Computed values

Our DFT code (LDA) gives TiN on 1.8 nm HfO2 and 0.7 nm SiO2, cap plane with 1 Al, oxygen plane with 3 vacant, contact plane with 4 vacant a gate threshold voltage of 0.349 V, a log₁₀ J_g of -4.13 A/cm², an EWF of 4.55 eV and an interface separation work (W_sep) of 10.5 J m-2.

Our DFT code (PBE) gives TiC on 1.8 nm HfO2 and 0.7 nm SiO2, oxygen plane with 2 C and 1 vacant a gate threshold voltage of 0.111 V, an EWF of 4.32 eV and an interface separation work (W_sep) of 5.74 J m-2.

drift-diffusion with the PBEsol/HSE06 barrier gives HfN on 2.2 nm HfO2 and 0.7 nm SiO2, oxygen plane with 3 C a gate threshold voltage of 0.233 V.

VASP (PBE) predicts that MoC on 2.2 nm HfO2 and 1 nm SiO2, cap plane with 2 Y, contact plane with 2 Ta and 2 Ti has a gate threshold voltage of 0.0893 V, a log₁₀ J_g of -6.45 A/cm² and an EWF of 4.32 eV.

VASP (PBE) predicts that WC on 2.3 nm HfO2 and 0.5 nm SiO2, oxygen plane with 3 N has a gate threshold voltage of 0.184 V, a log₁₀ J_g of -4.43 A/cm² and an EWF of 4.39 eV.

Our DFT code (LDA) predicts that the ZrN/HfO₂ (2.3 nm)/SiO₂ (0.7 nm) gate stack with 1 Ti in the cap plane, 3 vacancies in the oxygen plane, 4 vacancies in the contact plane and 2 O in the second plane has a gate threshold voltage of -0.108 V, a log₁₀ J_g of -4.20 A/cm², an EWF of 4.10 eV and an interface separation work (W_sep) of 7.65 J m-2.

VASP (PBE) predicts that TaC/HfO₂ (2.1 nm)/SiO₂ (0.5 nm) with 3 N in the oxygen plane and 3 Ru in the contact plane has a gate threshold voltage of 0.286 V, a log₁₀ J_g of -4.00 A/cm² and an EWF of 4.48 eV.